Simulation summary

When the reaction Si-N + CH3OH → Si-OCH3 + H-N of one molecule with one Si-N bond in amorphous SiOCN with 11 at.% H (Si<sub>40</sub>O<sub>40</sub>N<sub>18</sub>C<sub>10</sub>H<sub>14</sub> model) (at one 1.78 Å bond picked as typical, with the attacked Si bonded to 1 O, 2 N and 1 C, and the leaving N to 3 Si at angles of 109° and 126° to the bond, with the molecule beside it, before it reacts) is calculated with r2SCAN+rVV10 (remark: the glass is a bond-switching model), the distance between the attacked Si and the leaving N is 1.78 Å, the Si(attacked)–O(molecule) distance is 5.17 Å, the O(molecule)–H(transferred) distance is 0.97 Å and the leaving N–transferred H separation is 6.41 Å.